Calculated properties

crystal & space group & method & result \\
\hline
RhFr$_3$F$_7$ & P4/mbm, #127 & DFT-r2SCAN & 4d orbital population per Rh atom (occupied states) 6.6; band center ε_4d − E$_{VBM}$ of occupied Rh states -3.28 eV; 2p orbital population per F atom (occupied states) 5.6; band center ε_2p − E$_{VBM}$ of occupied F states -3.14 eV \\
La$_2$OSe$_2$ & P2$_1$/c, #14 & DFT-r2SCAN & 4p orbital population per Se atom (occupied states) 4.6; band center ε_4p − E$_{VBM}$ of occupied Se states -1.51 eV \\
UCm3O7 & Cmcm & r²SCAN+U & 6d orbital population per U atom (occupied states) 1.6; band center ε_6d − E$_{VBM}$ of occupied U states -4.43 eV; 5f orbital population per U atom (occupied states) 2.6; band center ε_5f − E$_{VBM}$ of occupied U states -1.69 eV; Cm 6d electron count per atom (filled states) 1.1; occupied Cm 6d band center relative to the VBM -3.38 eV \\
CdBeTe2 & Pmc21 & r²SCAN+rVV10 & 4d orbital population per Cd atom (occupied states) 10; band center ε_4d − E$_{VBM}$ of occupied Cd states -8.66 eV; 5s orbital population per Te atom (occupied states) 1.6; band center ε_5s − E$_{VBM}$ of occupied Te states -11.28 eV; 5p orbital population per Te atom (occupied states) 4.6; band center ε_5p − E$_{VBM}$ of occupied Te states -2.62 eV \\
C6H13O3P & P21/m & r²SCAN+rVV10 & 2p orbital population per O atom (occupied states) 5.0; band center ε_2p − E$_{VBM}$ of occupied O states -3.26 eV \\
Y4SnC2S & P-6m2 & DFT-r2SCAN & 4d orbital population per Y atom (occupied states) 1.8; 5s orbital population per Sn atom (occupied states) 1.5; mean energy of the filled tin 5s states measured from the Fermi level -6.93 eV; 5p orbital population per Sn atom (occupied states) 2.8; mean energy of the filled tin 5p states measured from the Fermi level -1.75 eV; 2p orbital population per C atom (occupied states) 3.4 \\
Pt$_3$Sr$_2$Ge$_5$ & Ibam, #72 & DFT-r2SCAN & 5d orbital population per Pt atom (occupied states) 9.0; mean energy of the filled platinum 5d states measured from the Fermi level -3.84 eV; 4s orbital population per Ge atom (occupied states) 1.5; mean energy of the filled germanium 4s states measured from the Fermi level -8.73 eV; 4p orbital population per Ge atom (occupied states) 2.9; mean energy of the filled germanium 4p states measured from the Fermi level -3.53 eV \\
FrHgPo & Immm & r²SCAN+rVV10 & 5d orbital population per Hg atom (occupied states) 10; band center ε_5d − E$_{VBM}$ of occupied Hg states -7.27 eV; 6p orbital population per Po atom (occupied states) 5.0; band center ε_6p − E$_{VBM}$ of occupied Po states -1.79 eV \\
IrPdAgF$_6$ & P4$_2$nm, #102 & DFT-r2SCAN & 2p orbital population per F atom (occupied states) 5.6; band center ε_2p − E$_{VBM}$ of occupied F states -5.43 eV \\
Co$_2$Ti$_3$Zr$_2$ & C2/m, #12 & DFT-r2SCAN & 4d orbital population per Zr atom (occupied states) 3.1; mean energy of the filled zirconium 4d states measured from the Fermi level -1.58 eV; 3d orbital population per Ti atom (occupied states) 3.0; mean energy of the filled titanium 3d states measured from the Fermi level -1.59 eV; 3d orbital population per Co atom (occupied states) 7.9; mean energy of the filled cobalt 3d states measured from the Fermi level -2.02 eV \\
AcO$_2$H & P2$_1$, #4 & DFT-r2SCAN & 1s orbital population per H atom (occupied states) 0.3; band center ε_1s − E$_{VBM}$ of occupied H states -5.36 eV \\
Pd$_6$La$_2$Ge$_3$ & P-62m, #189 & DFT-r2SCAN & 4s orbital population per Ge atom (occupied states) 1.4; mean energy of the filled germanium 4s states measured from the Fermi level -8.94 eV; 4p orbital population per Ge atom (occupied states) 2.8; mean energy of the filled germanium 4p states measured from the Fermi level -3.09 eV \\
C$_2$H$_3$N$_5$O$_2$ & P2$_1$/c, #14 & r²SCAN+rVV10 & 2p orbital population per C atom (occupied states) 2.6; band center ε_2p − E$_{VBM}$ of occupied C states -4.03 eV; 1s orbital population per H atom (occupied states) 0.7; band center ε_1s − E$_{VBM}$ of occupied H states -4.18 eV; 2p orbital population per O atom (occupied states) 4.4; band center ε_2p − E$_{VBM}$ of occupied O states -2.32 eV \\
SnZn$_5$Ti$_2$ & Pbam, #55 & DFT-r2SCAN & 3d orbital population per Ti atom (occupied states) 3.4; mean energy of the filled titanium 3d states measured from the Fermi level -1.41 eV; 3d orbital population per Zn atom (occupied states) 10; mean energy of the filled zinc 3d states measured from the Fermi level -7.42 eV; 5s orbital population per Sn atom (occupied states) 1.6; mean energy of the filled tin 5s states measured from the Fermi level -8.16 eV \\
Sr2Pt3AgSb4 & P-4m2 & DFT-r2SCAN & 5d orbital population per Pt atom (occupied states) 9.2; mean energy of the filled platinum 5d states measured from the Fermi level -3.49 eV; 4d orbital population per Ag atom (occupied states) 9.8; mean energy of the filled silver 4d states measured from the Fermi level -5.20 eV; 5s orbital population per Sb atom (occupied states) 1.7; mean energy of the filled antimony 5s states measured from the Fermi level -9.75 eV \\
CrCuF$_5$ & C2/m, #12 & r²SCAN+U & 3d orbital population per Cu atom (occupied states) 9.1; band center ε_3d − E$_{VBM}$ of occupied Cu states -3.54 eV; 3d orbital population per Cr atom (occupied states) 3.8; band center ε_3d − E$_{VBM}$ of occupied Cr states -2.09 eV; 2p orbital population per F atom (occupied states) 5.7; band center ε_2p − E$_{VBM}$ of occupied F states -3.70 eV \\
Os$_2$La$_{10}$Br$_{15}$ & P-1, #2 & r²SCAN+rVV10 & 4p orbital population per Br atom (occupied states) 5.3; band center ε_4p − E$_{VBM}$ of occupied Br states -5.14 eV \\
MoV$_2$Te$_6$ & C2/m, #12 & r²SCAN+rVV10 & 3d orbital population per V atom (occupied states) 3.9; mean energy of the filled vanadium 3d states measured from the Fermi level -1.88 eV; 4d orbital population per Mo atom (occupied states) 5.4; mean energy of the filled molybdenum 4d states measured from the Fermi level -2.51 eV; 5s orbital population per Te atom (occupied states) 1.8; mean energy of the filled tellurium 5s states measured from the Fermi level -11.38 eV \\
C$_5$H$_7$Cl$_2$N$_5$ & Pnma, #62 & r²SCAN+rVV10 & 3p orbital population per Cl atom (occupied states) 5.7; band center ε_3p − E$_{VBM}$ of occupied Cl states -0.93 eV \\
InNbSb & Fddd, #70 & DFT-r2SCAN & 4d orbital population per Nb atom (occupied states) 4.4; mean energy of the filled niobium 4d states measured from the Fermi level -1.92 eV; 5s orbital population per In atom (occupied states) 1.2; mean energy of the filled indium 5s states measured from the Fermi level -5.13 eV; 5p orbital population per In atom (occupied states) 1.9; mean energy of the filled indium 5p states measured from the Fermi level -2.89 eV \\
Pt$_8$Ce$_2$P & Amm2, #38 & DFT-r2SCAN & 5d orbital population per Ce atom (occupied states) 2.0; mean energy of the filled cerium 5d states measured from the Fermi level -3.46 eV; 4f orbital population per Ce atom (occupied states) 1.2; mean energy of the filled cerium 4f states measured from the Fermi level -0.42 eV; 5d orbital population per Pt atom (occupied states) 8.9; mean energy of the filled platinum 5d states measured from the Fermi level -3.60 eV \\
Rb$_8$I$_3$BrCl$_4$ & R-3m, #166 & r²SCAN+rVV10 & 3p orbital population per Cl atom (occupied states) 5.8; band center ε_3p − E$_{VBM}$ of occupied Cl states -1.44 eV \\
C$_2$H$_8$NO$_3$P & P2$_1$2$_1$2$_1$, #19 & r²SCAN+rVV10 & 2p orbital population per O atom (occupied states) 5.0; band center ε_2p − E$_{VBM}$ of occupied O states -2.26 eV; 2p orbital population per N atom (occupied states) 4.0; band center ε_2p − E$_{VBM}$ of occupied N states -6.24 eV \\
Y$_2$SbS & R-3m, #166 & r²SCAN+rVV10 & 4d orbital population per Y atom (occupied states) 2.1; 5s orbital population per Sb atom (occupied states) 1.5; mean energy of the filled antimony 5s states measured from the Fermi level -9.77 eV; 5p orbital population per Sb atom (occupied states) 3.9; mean energy of the filled antimony 5p states measured from the Fermi level -2.82 eV; 3p orbital population per S atom (occupied states) 4.7 \\